RPBE on rescaled rev-vdW-DF2 geometries gives Ta_Si defect 2.8 Å beneath the Si/Ti-terminated (131) surface of C54 TiSi₂ (axis convention a < b < c) (remark: the same calculation in rev-vdW-DF2 missed its lab check on pure metals) a substitution energy of Ta for Si relative to bulk Ta and bulk Si of 1.15 eV and a ΔE_seg (this site minus the equivalent site at 4.6 Å depth) of -0.37 eV.